Simulation summary

DFT-PBEsol gives intermetallic Ti3Co5 in #65 a volume of 11.7 Å³ per atom.

DFT-HSE06 predicts that intermetallic PtCu3 in #221 (uniaxially strained by +3% along [110]) has a density of states N(E) averaged over approximately E_F ± 0.2 eV of 0.251 states/eV per atom, a total energy per atom referenced to zero strain of 5.577 meV atom⁻¹ and a uniaxial tensile stress (negative in compression) of 4.306 GPa.